{"formula": "scission of surface-bound RhCl(CO) into surface-bound RhCl and CO on Rh(111) predosed with Cl to 3.0 atoms/nm²", "case": "surface cell area 1.01 nm²", "xc": "optB88-vdW//rev-vdW-DF2", "remark": "the same calculation in rev-vdW-DF2 missed its lab check on clean surfaces' barriers; the saddle has no imaginary mode on a rigid slab", "activation energy from the adsorbed reactant [eV]": 0.76, "Ea of the reverse step, with the products adsorbed apart as the reference [eV]": 0.21, "transition-state energy relative to that on the clean surface, both referenced to the gas phase [eV]": 0.22}